threefold vacancy beside Mg in HfO2 at Δμ(O) = −3 eV | VASP (PBEsol, Makov-Payne) (remark: Fermi level 2 eV below the conduction edge) | formation energy: 2.07 eV
orthorhombic Li₄MgTe₃ (Ibca, #73) | r²SCAN | heat of formation: -1.1 eV/atom
hexagonal LaAl₂ (P6/mmm, #191) | r²SCAN | heat of formation: -0.5 eV/atom [lab value: LaAl2 (Fd-3m): formation enthalpy -36 kcal/mol (298 K)]
tetragonal KCuO (I4/mmm, #139), (001) surface plane | r2SCAN+rVV10 | surface formation energy: 0.4 J/m²
cubic IrGa (P2₁3, #198), (201) surface plane | r²SCAN | WF: 4.6 eV
solid solution of 20 mol% GaP in GaAs, Be-doped at a level of 10^19.5 cm⁻³, after growth at 1000 °C with anion share 0.4 | HSE (33% exact exchange) defect energies in mass action | log₁₀ of the free-hole density n_h in cm⁻³: 19.29 | solute supersaturation Δμ: -0.242 eV
trigonal Ti(SO₃)(SO₄) (P3, #143) | DD-r2SCANH | calculated energy gap: 5.0 eV
orthorhombic BaGe (Cmcm, #63), (010) surface plane | r2SCAN+rVV10 | WF: 1.8 eV
orthorhombic ScAlGe (Cmcm, #63), (130) surface plane | r²SCAN | WF: 4.2 eV
CdTe:As ([As] = 10^18 cm⁻³, growth temperature 900 °C, anion share 0.25) | HSE (33% exact exchange) defect energies in mass action | log₁₀ of the free-hole density n_h in cm⁻³: 17.65 | decimal logarithm of the compensation charge density in cm⁻³: 16.84 | solute supersaturation Δμ: -0.463 eV
NaPaO3 (Pnma) | r²SCAN | cell volume per atom: 14 Å³/atom
tetragonal Li₄TiS₄ (I-4, #82), ISPIN = 1 | r2SCAN+rVV10 | cell volume per atom: 20 Å³/atom
monoclinic TaS₂I₂ (C2/m, #12) | HSE06+D3 | heat of formation: -0.7 eV/atom
WS2 with 25% MoS2, doped with 10^20.5 cm⁻³ Nb, grown at 1025 °C with anion share 0.75 | VASP (PBEsol with hybrid band edges) | log₁₀ of the free-hole density n_h in cm⁻³: 20.50 | thermal ionisation energy of the acceptor: 0.184 eV | solute supersaturation Δμ: 0.0658 eV
trigonal LiSiS (P-3m1, #164) | r²SCAN | heat of formation: -0.9 eV/atom
orthorhombic Mg₄Rh₃PtGa (Amm2, #38), (001) surface plane | RPBE | E_ads(H) from RPBE: -0.21 eV | DFT-RPBE CO adsorption energy: -0.36 eV | ΔE_H* − ΔE_CO* from RPBE: 0.15 eV
GaAs:Mg ([Mg] = 10^18.5 cm⁻³, growth temperature 850 °C, anion share 0.5) | VASP (PBEsol with hybrid band edges) (remark: in holes, at the solubility limit) | doping limit in cm⁻³ (log10): 18.80
tris(dimethylamino)silane (TDMAS) at 100 °C | B3LYP-D3(BJ) saddle energies with OrbMol vibrations in transition-state theory and a hole-coating simulation | log10 of the exposure required for full coverage of the hole, in Pa·s: 6.45 | log10 of the fractional coverage of the slower surface: -9.41
trigonal Mg₆Zr₂H (P3m1, #156) | r²SCAN | cell volume per atom: 21 Å³/atom
hexagonal Rh₃B₂Bi (P-6m2, #187), (0001) surface plane | r2SCAN+rVV10 | WF: 4.4 eV
Ba2PbZrO6 (Fm-3m) | HSE | calculated E_g^dir: 3.87 eV
rhombohedral Ag₃TeI (R3, #146) | r2SCAN+rVV10 | calculated energy gap: 1.2 eV
rhombohedral ZrTiN₂ (R-3m, #166), compare: mixture | RPBE | V_0 (RPBE): 11.06 Å³/atom | E_form (GGA-RPBE): -1.490 eV/atom
Pd(111), 50 °C | VASP (RPBE) | lowest second-layer exchange energy: 0.00 eV | E_ads,CO: -1.68 eV | CO–metal stretching vibration frequency in the atop geometry: 443 1/cm | stretching frequency ν(C–O) for top-site CO: 2065 1/cm